Simulation summary

formula, symmetry, case, measured, functional, remark, result
trigonal MgCd3S4, "P3m1, trigonal", "+3% [0001] uniaxial strain, lateral dimensions fixed", -, DFT (PBEsol), doubtful, static dielectric constant ε_0 9.1
monoclinic LaYRh2, "Pm, monoclinic", -, -, N12, -, mean density of states in a window of roughly ±0.4 eV centred on E_F 0.516 states/eV per atom; enthalpy of mixing ΔH_mix from the Cmcm end members LaRh and YRh 5.840 meV per atom
tetragonal Zr2VC3, "P4/mmm, tetragonal", -, -, DFT (PBEsol), -, K_0 249 GPa
rhombohedral calcium titanium trioxide, "R-3, rhombohedral", -, "CaTiO3 (perovskite, Pnma): electronic permittivity 6.3, refractive index 2.34 (natural mineral), size of the birefringence 0.017 (at 589 nm)", r²SCAN+D3(BJ)-ATM, -, mean electronic dielectric constant ε_∞ 4.365; isotropically averaged refractive index n(λ → ∞) 2.089; linear birefringence (e-ray index minus o-ray index) -0.225
triclinic MgPb3Ga4O10, "P1, triclinic", -, -, DFT (r2SCAN), -, K_0 64 GPa
tetragonal Cd4ZnSeTe4, "I-4m2, tetragonal", "(001) biaxial strain, ε = -0.75%", -, DFT (PBEsol), -, theoretical E_g (direct) 0.576 eV
cubic LiSrZrAu, "F-43m, cubic", -, -, PET-MAD-S 1.6 (machine-learned potential), -, ΔH_f -0.05 eV atom⁻¹
cubic HfZrAl4, "F-43m, cubic", -, -, hybrid DFT (HSE06), -, ΔH_f -0.55 eV atom⁻¹
monoclinic AgAu2, "C2/m, monoclinic", -, -, DFT (r2SCAN), -, lowest zone-centre optic mode frequency (negative when imaginary) 66.91 cm^-1
CH4, I-43m, at 1 GPa, -, rVV10, without LO-TO splitting, top zone-centre optical mode 3081 cm^-1
monoclinic Au2SiSe3, "Cc, monoclinic", -, -, hybrid DFT (HSE06), -, ΔH_f -0.22 eV atom⁻¹
cubic V2WMo, "Fm-3m, cubic", pressure: 6 GPa, -, HSEsol, -, lowest zone-centre optic mode frequency (negative when imaginary) 199.5 cm^-1
cubic MgTiCuZn, "F-43m, cubic", pressure: 20 GPa, -, WC, -, mean density of states in a window of roughly ±0.2 eV centred on E_F 0.477 states/eV per atom; mean magnitude of the group velocity on the Fermi surface 4.449 10⁵ m/s
tetragonal SrCdAgSn2, "I-4m2, tetragonal", -, -, PET-OMat-S (machine-learned potential), -, lowest zone-centre optic mode frequency (negative when imaginary) 18.77 cm^-1
rhombohedral Cu2GeCl6, "R-3, rhombohedral", constrained to the Cu2SnCl6 lattice, -, PET-OMat-S+D3(BJ) (machine-learned potential), without LO-TO splitting, top zone-centre optical mode 280 cm^-1
Cd3ZnSe3Te, Pm, "-2.4% biaxial strain in the (010) plane, other dimensions held", -, Stillinger-Weber (force field), -, E(ε) − E(0) 13.59 meV per atom; average in-plane stress (tensile positive) -3.388 GPa
orthorhombic CoNi2RhAl4, "Pmmm, orthorhombic", -, -, hybrid DFT (HSE06), -, ΔH_f -0.78 eV atom⁻¹
trigonal CaGaPO, "P3m1, trigonal", -, -, GW (G0W0 from r²SCAN), -, theoretical E_g (direct) 3.562 eV
Ta2Ir, I4/mcm, -, -, SCAN, doubtful: it includes the strain energy of another functional's geometry, ΔH_f -0.57 eV atom⁻¹
cubic Sc3InN4, "Pm-3m, cubic", uniaxial [111] strain of -2%, -, DFT (r2SCAN), -, E(ε) − E(0) 5.851 meV per atom; uniaxial stress σ (positive in tension) -7.521 GPa
orthorhombic Al3P2As, "Imm2, orthorhombic", "+1.5% biaxial strain in (100), no Poisson relaxation", -, B1WC, -, theoretical E_gap 2.16 eV
tetragonal V3Mo5, "P4/mmm, tetragonal", pressure: 4 GPa, -, DFT (r2SCAN), "doubtful: the average over energy may be far from the value at the Fermi level itself, and can even change the other way", mean density of states in a window of roughly ±0.2 eV centred on E_F 0.538 states/eV per atom
tetragonal NbNiSi, "P4/nmm, tetragonal", -, -, TM, -, volume 13.4 A^3/atom
rhombohedral SnGe5Si2, "R3m, rhombohedral", -, -, DFT (PBEsol), -, lowest zone-centre optic mode frequency (negative when imaginary) 47.08 cm^-1